Calculated properties

1. Si(110), with one H on each top Si atom versus amorphous SiO2 with 4.1 OH per nm², initial uptake of SiHCl3 with no inhibitor, 10 Pa precursor partial pressure: transition-state theory on rev-vdW-DF2//r²SCAN+rVV10 (no better than guessing on published processes) (remark: this method missed its lab check on sticking probabilities; first steps on ideal surfaces, not a film's selectivity; one patch of a glass that a learned potential made; the limits are for a further step that takes 1 s or no time; the slab has a lower form; this approach missed its lab check on selectivity) lower limit of log10 of the uptake rate on H-terminated Si(110) over that on SiO2 (400 °C) -12.3, lower limit of log10 of the uptake rate on H-terminated Si(110) over that on SiO2 (500 °C) -10.5, lower limit of log10 of the uptake rate on H-terminated Si(110) over that on SiO2 (600 °C) -9.1, upper limit of log10 of the uptake rate on H-terminated Si(110) over that on SiO2 (400 °C) -8.0, upper limit of log10 of the uptake rate on H-terminated Si(110) over that on SiO2 (500 °C) -6.7, upper limit of log10 of the uptake rate on H-terminated Si(110) over that on SiO2 (600 °C) -5.7